Cd<sub>4</sub>Zn<sub>2</sub>STe<sub>5</sub> (P3m1); TASK; hole mass (harmonic mean over directions) 0.335 m_e
Li<sub>6</sub>Au<sub>2</sub>IBr<sub>3</sub> (C2); LDA; hole mass (harmonic mean over directions) 0.811 m_e
InGeS3 (C2/m); mBJ (remark: doubtful); hole mass (harmonic mean over directions) 1.179 m_e
NaAgS (F-43m); PBEsol+D3(BJ); hole mass (harmonic mean over directions) 0.220 m_e; shear modulus (Hill average) 26.64 GPa; Young's modulus (Hill average) 69.82 GPa; elastic constant C11 95.18 GPa; elastic constant C12 44.53 GPa
CsAlTe2 (I4/mcm); PBEsol; hole mass (harmonic mean over directions) 0.509 m_e
Li2AcAlTeSe2S (P1); MN15-L; hole mass (harmonic mean over directions) 0.721 m_e
Cu2InAlTeSe3 (P1); HLE17; hole mass (harmonic mean over directions) 0.388 m_e
K<sub>2</sub>BaSrI<sub>6</sub> (C2/m); LDA; hole mass (harmonic mean over directions) 1.121 m_e
ScZn2SbS3O3 (P1); PBEsol; hole mass (harmonic mean over directions) 1.294 m_e; shear modulus (Hill average) 38.16 GPa; Young's modulus (Hill average) 101.3 GPa; highest zone-centre vibration of the computed cell 566.9 cm⁻¹; Poisson's ratio (Hill average) 0.327; longitudinal speed of sound in a polycrystal 5.588 km/s
BaWS<sub>4</sub> (I4<sub>1</sub>/a); r²SCAN; hole mass (harmonic mean over directions) 1.412 m_e
Tl2MgSeSTe2 (P1, triclinic); r²SCAN; hole mass (harmonic mean over directions) 0.204 m_e
Li<sub>2</sub>ReCl<sub>6</sub> (R-3); r²SCAN+rVV10 (remark: doubtful); hole mass (harmonic mean over directions) 2.229 m_e